Simulation summary

According to PBEsol ΔSCF on r2SCAN+rVV10 geometries, a Cl atom (bonded to Mo, and to Zn of the surface) of intact adsorbed MoO2Cl2 on clean surface of InGaZnO4 in the amorphous phase (θ = 0.86 nm⁻²) (remark: its lab check passed, but had no case like this; one small patch, and a learned potential made the glass; partly dissociated, with a bond stretched by over 18%; at best metastable, as a reacted form is lower) has a Cl 2p3/2 BE (vs. E_vac of the adsorbate-free surface, one-point calibration to experiment) of 205.29 eV.
According to DFT (r2SCAN), the Mo interstitial (Mo(i)) in monoclinic ordered In0.125Al0.875N (space group Cm, monoclinic) (atomically ordered alloy) (remark: the spin is unsure; a lower state may be missing) has a Mo local moment for q = +1 (PAW sphere) of 0.74 Bohr magnetons.
According to ωB97M-V//ωB97X-D3(BJ), the gas-phase dissociation Mo(MeCp)(NO)⁺ → Mo(NO) + MeCp⁺ (remark: not checked against measurements; spin-contaminated; a ground state's spin is unsure) has a reaction energy for dissociation at 0 K of 5.33 eV.
At the DFT (r2SCAN) level, an Os-for-Al substitution (OsAl) in alpha-Al2O3 (space group R-3c, rhombohedral) (total spin moment of 2 μB in the +1 charge state and 1 μB in the 0 charge state) (remark: such energies were too low in their lab check) shows a classical (Franck-Condon) emission energy for radiative electron capture at charge +1 of 3.28 eV, a vertical optical transition energy for electron ionization at q = 0 of 5.30 eV, a vertical emission energy for radiative hole capture at charge state 0 of 1.85 eV and a vertical optical transition energy for hole ionization at q = +1 of 3.87 eV.
According to RPBE at r2SCAN's lattice, C on Si's site next to a vacancy of O in α-quartz SiO2 (space group P3221) (charge -2, C1 symmetry, local vibrational mode: the only one, mostly of atoms other than the defect's C, in a phonon gap) (remark: its lab check passed, but had no case like this; the structure may be metastable in r2SCAN) has a harmonic frequency of 929 cm^-1.
At the r2SCAN+rVV10 level, the reaction Sn(py)* + pyridine(g) → Sn(py)2* (py = pyridine) at a top Sn atom (originally bonded to 6 F) on SnF4 (001) (surface area of 1.65 nm² per cell) (remark: not checked against measurements; a state may be metastable) shows a reaction energy of the ligand's uptake of -0.81 eV.
According to ωB97M-V//r2SCAN+rVV10, the reaction Zn(NH3)* + NH3(g) → Zn(NH3)2* at a top Zn atom (originally bonded to 5 F) on ZnF2(110) (1.65 nm² cell) (remark: not checked against measurements; a state may be metastable) has a reaction energy of the ligand's uptake of -0.29 eV.
At the r2SCAN ΔSCF on r2SCAN+rVV10 geometries level, a Si atom (in C3H9Si; bonded to 3 C, and to 3 Mo of the surface) of the adsorbed product of the step SiHMe3 → SiMe3* + H* on clean Mo(110) (θ = 0.89 nm⁻²) (remark: its lab check passed, but had no case like this; the product may have lower forms) shows a Si 2p3/2 binding energy (referenced to the Fermi level, calibrated to one measured line) of 99.79 eV.
According to ωB97M-V//ωB97X-D3(BJ), the gas-phase ion-pair formation e⁻ + BCl(OMe) → BCl⁻ + OCH3⁺ (rearranged) + e⁻ (remark: not checked against measurements) has a 0 K thermochemical threshold energy of 11.30 eV.
According to r2SCAN-D4//ωB97X-D3(BJ), gaseous RuBr4 (name: ruthenium tetrabromide) (remark: not checked against measurements) has an ionisation energy (vertical) of 8.60 eV, an adiabatic IE of 8.64 eV and a vertical first electron affinity of 2.77 eV.
According to LAK + Boltzmann transport with a constant mean free path, hexagonal Li2Pt (space group P6/mmm, hexagonal) (r²SCAN geometry) (remark: the same calculation in r2SCAN missed its lab check; the lattice has imaginary phonons at 295 K in one or more functionals; a component's sign depends on the scattering that is assumed; so anisotropic that a polycrystal's value can lie far from the mean) has an ordinary Hall effect (OHE) coefficient in a weak a-axis magnetic field at 295 K (negative for electrons) of -2.14 ×10⁻¹⁰ m³/C, an ordinary part of the weak-field Hall coefficient at 295 K for H//c (R_H < 0 if electron-like) of -4.20 ×10⁻¹⁰ m³/C and an ordinary ⟨R_H⟩ (295 K, B → 0, orientation average) of -2.82 ×10⁻¹⁰ m³/C.
At the rev-vdW-DF2//r2SCAN+rVV10 level, OH adsorbed on a free monolayer of MoS2, with one top S in 16 missing (coverage 0.72 per nm², intact) (remark: not checked against measurements) shows a ΔE_ads (negative means binding) of -3.80 eV.